Calculated properties

Within DFT-PBEsol, a neutral N vacancy (V(N)) in BrCa₂N (No. 166) (biaxially strained by +2.25% in the (0001) plane (ordered-cell indices), supercell of 28 atoms) is found to have a mean outward shift of the defect site's first shell of neighbours of 0.173 Å and a largest shift of a host atom of 0.178 Å. A neutral Si vacancy (V(Si)) in GeO₈SiTh₂ (No. 119) (calculated in a cell of 48 atoms) was studied in DFT-r2SCAN, where its mean outward shift of the defect site's first shell of neighbours equals 0.078 Å and its largest shift of a host atom equals 0.102 Å.